Calculated properties

## amorphous InGaZnO4, In atom (bonded to 6 O at 2.13 to 2.40 Å), defect-free, quenched sample 8
HSE06 on r²SCAN geometries results
remark: such values missed their lab check, which had only other elements; a learned potential made the glass
¹¹⁵In NMR quadrupolar coupling parameter C_Q: 216 MHz